Computed values

Crystal & Symmetry & Method & Formation enthalpy [eV per atom] \\
\hline
C5H4ClNO2 & P2_1/c, No. 14 & r2SCAN+rVV10 & -0.37 \\
Fe4NiZnO8 & R3m, No. 160 & r2SCAN+U & -1.59 \\